B2GP-PLYP-D3(BJ)//ωB97X-D3(BJ) predicts that gaseous MoCp(CO)2 (name: dicarbonyl(cyclopentadienyl)molybdenum) has a first vertical ionization energy of 7.23 eV.